First-principles data

| crystal | space group | system | method | remark | result | measured |
|---|---|---|---|---|---|---|
| Ni4Co3Fe | R3m | (11-20) facet, 4.9 Å slab | MEAM (force field) | - | surface energy σ 2.06 J m-2 | - |
| NbSe2 | P6_3/mmc | - | GFN1-xTB (tight binding) | - | DOS near EF (about ±0.4 eV) 1.007 states/eV per atom | - |
| ZnCuSrGe2 | P4/nmm | (100) facet, 4.3 Å slab | HSE | - | computed bandgap energy 0.00 eV | - |
| Cu4BaP2 | R-3m | zinc substituting for copper (6-fold site), 1 out of 16 | r²SCAN | - | DOS near EF (about ±0.4 eV) 0.226 states/eV per atom | - |
| Pd3Fe | I4/mmm | (100) facet, 5.8 Å slab | HSE | - | computed bandgap energy 0.00 eV | bulk Pd3Fe (Pm-3m): band gap 0 eV (a metal, no gap) |
| ordered RbSr0.5Ca0.5As | P-4m2 | neutral strontium-site vacancy, supercell size: 24 atoms | MVS | - | net magnetic moment of the simulation cell (spin only) 2 μ_B; largest on-site spin moment 0.196 μ_B | - |
| CSiGe2 | Pmn21 | - | HSE | - | DOS near EF (about ±0.4 eV) 0.020 states/eV per atom | - |
| BiSb3S6 | P2_1/m | mercury substituting for antimony (site 1 of 3), 1 out of 12 | r2SCAN+rVV10 | - | substitutional energy 1.10 eV | - |
| Pt2TaSSe5 | Cm | - | HSE06+D3(BJ) | doubtful: it includes the strain energy of another functional's geometry | formation energy per atom -0.51 eV/atom | - |
| Ba4GeTeBr2 | P2/m | - | GGA-PBEsol | - | polycrystalline shear modulus in the Voigt-Reuss-Hill approximation 12.85 GPa; isotropic Young's modulus in the Voigt–Reuss–Hill (VRH) scheme 32.38 GPa; isotropic Poisson ratio (VRH) 0.260; longitudinal wave velocity of the polycrystalline aggregate 2.855 km s⁻¹; transverse wave speed cT in a polycrystalline solid 1.626 km s⁻¹; elastic Debye temperature θD 158.9 K | - |
| MoNbSi | P-62m | - | GGA-PBEsol | - | volume per atom 15.1 Å3/atom | - |
| VIn15 | C2 | far pair | r²SCAN | doubtful: the cell, or its vacuum, may be too small for this result | energy of the pair relative to the two isolated defects -0.133 eV | - |
| NiCo8MoTa2 | P3m1 | neutral tantalum-site vacancy (next to 10 Co, 3 Ni and 3 Ta), supercell size: 36 atoms | r2SCAN+rVV10 | - | DOS near EF (about ±0.4 eV) 1.038 states/eV per atom; spin polarization near EF -28.48 %; net magnetic moment of the simulation cell (spin only) 41.02 μ_B; largest on-site spin moment 2.081 μ_B | - |
| ZrHf2S4Se2 | Cm | nanosheet, 2-layer slab | HSE06+D3 | doubtful | EA 4.92 eV | - |
| In2ZnPt9 | P4/mmm | cobalt substituting for platinum (site 1 of 4), 1 out of 18 | MS1 | - | DOS near EF (about ±0.4 eV) 0.648 states/eV per atom; spin polarization near EF -2.40 %; net magnetic moment of the simulation cell (spin only) 2.605 μ_B; largest on-site spin moment 2.110 μ_B | - |
| Pb8Te | I4/mmm | - | optPBE-vdW | doubtful: it includes the strain energy of another functional's geometry | formation energy per atom -0.01 eV/atom | - |
| CdAt2 | R-3m | - | HSE06+D3(BJ) | - | computed largest gap near EF 2.137 eV; computed energy gap between occupied and unoccupied states 2.137 eV | - |
| CuK2Br3 | Pnma | neutral potassium self-interstitial, supercell size: 48 atoms | HSE | - | computed largest gap near EF 3.447 eV; computed energy gap between occupied and unoccupied states 0.000 eV | - |
| A15 Nb3Si | Pm-3n | germanium substituting for silicon, 1 out of 8 | r2SCAN+SOC | - | substitutional energy 0.29 eV | - |
| WO3 | Pbcm | - | HSE | - | length of lattice vector a 3.906 angstrom; unit-cell parameter b 7.660 angstrom; unit-cell edge length c 7.422 angstrom | - |
| Li3Tl2Br5 | C2/m | - | HISS | - | average electron effective mass 0.61 m_e | - |
| ZnAl2O4 spinel | Fd-3m | Mo substituting for Al, 1 in 8 | r²SCAN | - | substitutional energy 4.86 eV | - |
| W | Pm-3n | substitutional tin impurity (14-fold site), 1 out of 32 | MS0 | - | DOS near EF (about ±0.4 eV) 0.462 states/eV per atom | - |
| AgBa | - | (010) thin film, approximately 10 Å thick | BEEF-vdW | - | DOS near EF (about ±0.2 eV) 0.718 states/eV per atom | - |
| ZnSr2NSb | P2_1/m | neutral antimony-site vacancy, supercell size: 30 atoms | r²SCAN | - | average outward displacement of the defect's nearest neighbors -0.271 angstrom; maximum change in position of a host atom 0.312 angstrom | - |
| YMn2Pd9 | P4/mmm | Li substituting for Pd (site 2 of 4), 1 in 18 | GGA-PBEsol | not the ground state | substitutional energy -0.36 eV | - |
| MgHf2Zr | P4mm | (110) surface, 8.8 Å film | r2SCAN+SOC | - | computed bandgap energy 0.00 eV | - |
| SnPd7P2Te2 | I4/mmm | sulfur substituting for phosphorus, dopant: S, 25% | HSE | - | DOS near EF (about ±0.4 eV) 0.337 states/eV per atom | - |
| K5PdO2Br | P4/mmm | neutral Br-on-Pd antisite, 36-atom cell, from the pure elements | r²SCAN | - | energy of formation -0.09 eV | - |
| Ga3B2NP4 | R3m | (11-20) facet, 5.2 Å slab | HSE | - | computed minimum direct band gap 0.629 eV | - |
| cubic perovskite FeBaO3 | - | potassium substituting for barium, 1 out of 8 | r²SCAN | doubtful | substitutional energy 4.30 eV | - |
| Sn2CdBeP4 | I-4 | - | DFT-LDA | doubtful | average electron effective mass 0.09 m_e | - |